First-principles data

## FePdNi (Ama2, orthorhombic)
PET-OMat-S (machine-learned potential) results
Hill-averaged shear modulus GH: 44.21 GPa
E_VRH: 121.4 GPa
relative energy vs. the Amm2 polymorph: 7.63 meV atom⁻¹
ν (Hill average): 0.373
isotropic aggregate VP: 4.789 km/s
polycrystalline transverse sound velocity: 2.156 km/s

## BaMnAlIn2 (P4/mmm, tetragonal)
optB86b-vdW+U results
calculated band gap: 0.00 eV

## Zr6CuTe2 (P-62m, hexagonal)
PET-MAD-S 1.6 (machine-learned potential) results
ΔEf: -0.61 eV/atom

## CH4N2Se (P21212, orthorhombic), at 3 GPa
HSE06+BSE results
binding energy Eb of the lowest-energy direct exciton: 1.084 eV
optical gap (lowest bright exciton): 3.157 eV
index of refraction n at a wavelength of 589 nm accounting for electron-hole attraction: 2.109

## MoZrN2 (P-6m2, hexagonal)
DFT-LDA results
remark: doubtful: it includes the strain energy of another functional's geometry
ΔEf: -1.48 eV/atom

## SrAgGe3 (I4mm, tetragonal)
r2SCAN meta-GGA results
density of states within about 0.2 eV of the Fermi energy: 0.242 states/eV per atom

## W2Si (P-31m, trigonal), -1% biaxial strain in the (0001) plane
r2SCAN meta-GGA results
reflectance at 589 nm: 50.02 %
n(589 nm): 4.500
absorption index k at 589 nm: 2.401
n(193 nm): 1.613
absorption index k at 193 nm: 2.636

## C8H4Cr2O8P2 (Cmce, orthorhombic)
r2SCAN meta-GGA results
remark: doubtful: it includes the strain energy of another functional's geometry
ΔEf: -0.61 eV/atom

## Fe3B (Pnma, orthorhombic), +1% uniaxial strain along [001]
DFT (PBEsol) results
density of states within about 0.4 eV of the Fermi energy: 1.014 states/eV per atom
DOS spin polarization near EF: 10.32 %
maximum local spin moment: 2.076 μ_B
E(ε) − E(0): 0.793 meV atom⁻¹
uniaxial tensile stress (negative in compression): 2.578 GPa

## In5P2Bi2Sb (C2, monoclinic), +1.5% biaxial strain in the (001) plane
r2SCAN meta-GGA results
atomic volume: 32.7 Å^3/atom

## Ti2Fe (I4/mmm, tetragonal), +1.5% biaxial strain in the (110) plane, other dimensions held
WC results
density of states within about 0.2 eV of the Fermi energy: 1.294 states/eV per atom
⟨vF⟩: 2.270 10⁵ m/s

## okayamalite (Ca2B2SiO7), -1% uniaxial strain along [100]
r2SCAN meta-GGA results
CBM effective mass: 0.59 mₑ

## Mg2HfGeO6 (R3, rhombohedral), +2.4% uniaxial strain along [0001]
PET-MAD-S 1.6+D3(BJ) (machine-learned potential) results
atomic volume: 10.6 Å^3/atom

## Cs2PtSb2 (Cmcm, orthorhombic)
HSE06 hybrid DFT results
calculated min. direct gap: 1.490 eV

## Cu2FeAlO4 (P-3m1), +2% biaxial strain in the (10-10) plane
HSE06 hybrid DFT results
net magnetization: 0.12 μB/atom

## MnNiTe2O8 (P-3m1)
HSE06 hybrid DFT results
remark: doubtful: the run may have ended in a false, metastable or unconverged electronic or spin state
maximum local spin moment: 2.810 μ_B